When single Cs atom on unsupported 1H-phase WS₂ monolayer with one substitutional O at an upper-face S site (TS for passing through the sheet) is calculated with r2SCAN+rVV10, the shortest Cs–S interatomic distance is 2.73 Å and the sheet distortion energy (E_dist) is 10.24 eV.